* m-HfO2, Co_i, net spin moment: 1 μB for charge +2, 2 μB for charge +1: HSE06 (remark: a lower electronic state was found; such energies were too low in their lab check) Eem for electron capture at q = +2 (vertical, if radiative) 1.35 eV, vertical excitation energy from the defect level to the CBM, initial charge state +1 3.99 eV